DFT results

WTeMo<sub>2</sub>O<sub>12</sub> in Cm
functional: PET-OMAD-S (machine-learned potential)
remark: doubtful: the cell and its end members may not have kept one structure
energy of mixing from WMoO6 and TeMoO6 in the Cmm2 structure: -3.608 meV/atom